{"formula": "tetragonal Ba3LaIn4", "sg": "P4/mmm", "case": "(111)-oriented surface", "xc": "r²SCAN", "surface energy [J/m²]": 0.58}
{"formula": "orthorhombic Ba3Sn5", "sg": "Cmcm", "case": "(111)-oriented surface", "xc": "r²SCAN", "surface energy [J/m²]": 0.47}